[DFT (PBEsol)] CdZnSeTe (space group Pmn21), Ga substituting for Zn, 25% Ga: theoretical gap between filled and empty levels = 0.000 eV
[DFT (PBEsol)] AgSbS(100) surface (space group Pnma, No. 62), film thickness 18.5 Å (remark: doubtful: the gap is so narrow that the bands may be crossed or inverted): theoretical smallest direct gap = 0.361 eV